Simulation summary

According to HSE06, BaO$_{6}$Ru$_{2}$ (P$\bar{3}$1m) has a theoretical band gap of 2.19 eV.
At the r2SCAN level, Au$_{5}$GaSb (P4/mmm) shows a formation energy of 0.03 eV per atom.
According to r2SCAN+rVV10, monoclinic Tl₃CeBr₂Cl₆ (#10) has an electron density of states mass of 20 m_e, an effective density of conduction states at 300 K of 2.2e+21 per cm³, a distance to the next conduction band of 0.11 eV, a hole mass of 2.8 m_e, a hole density of states mass of 2.5 m_e and an effective density of valence states at 300 K of 1e+20 per cm³.
According to r2SCAN, Pd$_{2}$PtZn$_{8}$ (C2/m) has an absorption of a small sphere in water (400 to 700 nm) of 24 μm²/μm³ and an absorption of a small sphere in water (700 to 1350 nm) of 3.7 μm²/μm³.
According to r2SCAN, BGaMo$_{2}$ (P6$_{3}$/mmc) has a permittivity at 633 nm (ε1) of 5.9 and a permittivity at 633 nm (ε2) of 15.
At the r2SCAN+U level, O$_{6}$TaV$_{2}$ (Amm2) shows a hole mass (along c) of 0.95 m_e, a hole mass (along b) of 3.2 m_e and a hole mass (along a) of 40 m_e.
At the r2SCAN+U level, langbeinite-type Be$_{3}$F$_{12}$K$_{2}$Mn$_{2}$ shows a nearest neighbours (Be–F) of 1.54 Å, a nearest neighbours (Mn–F) of 2.10 Å and a nearest neighbours (K–F) of 2.78 Å.
At the r2SCAN level, BaSr4In2 (R-3m) shows an elastic constant (C11) of 36.4 GPa, an elastic constant (C12) of 18.0 GPa, an elastic constant (C13) of 10.4 GPa, an elastic constant (C33) of 38.1 GPa, an elastic constant (C44) of 13.3 GPa and an elastic constant (C14) of 1.5 GPa.
According to r2SCAN+U, MoO$_{5}$P (Cc) has a mean Bader charge (Mo) of 2.73 e, a mean Bader charge (P) of 3.90 e and a mean Bader charge (O) of -1.33 e.
At the r2SCAN level, CuGaZr (P$\bar{6}$m2) shows an elastic constant (C11) of 247 GPa, an elastic constant (C12) of 92.1 GPa, an elastic constant (C13) of 77.4 GPa, an elastic constant (C33) of 204 GPa and an elastic constant (C44) of 100 GPa.
According to r2SCAN, GeRu$_{2}$Y$_{2}$ (C2/c) has a nearest neighbours (Ru–Ru) of 2.48 Å, a nearest neighbours (Ru–Ge) of 2.55 Å and a nearest neighbours (Y–Ru) of 2.91 Å.
According to r2SCAN+rVV10 shifted to the HSE06 gap, BiSbSr$_{2}$Zn (Cmc2$_{1}$) has a refractive index at 589 nm (along a) of 4.51, a refractive index at 589 nm (along b) of 3.99 and a refractive index at 589 nm (along c) of 3.97.
At the r2SCAN+rVV10 level, BaCaGaIr (R3m) shows an electrons per atom (filled shells, Ga 4p) of 2.5 and a band centre from the Fermi level (filled shells, Ga 4p) of -2.94 eV.
According to r2SCAN+U shifted to the HSE06 gap, CrO$_{6}$TeY (P$\bar{3}$1c) has an onset of direct absorption at 1 per μm of 4.81 eV, a theoretical onset above band gap of 0.29 eV, an onset of direct absorption at 10 per μm of 4.98 eV, a direct absorption at 589 nm of 0.00 per μm and an efficiency of an ideal solar cell 0.5 μm thick by direct absorption of 0.0 %.
According to r2SCAN, PS$_{12}$Zr$_{7}$ (R$\bar{3}$) has a mean Bader charge (Zr) of 2.13 e, a mean Bader charge (P) of -1.66 e and a mean Bader charge (S) of -1.11 e.
According to r2SCAN + SOC, SeTeTl$_{4}$ (P2$_{1}$/m) has a valence spin splitting of 0.00 meV, a valence spin splitting coefficient α of 0.00 eV Å, a conduction spin splitting of 0.00 meV and a conduction spin splitting coefficient α of 0.00 eV Å.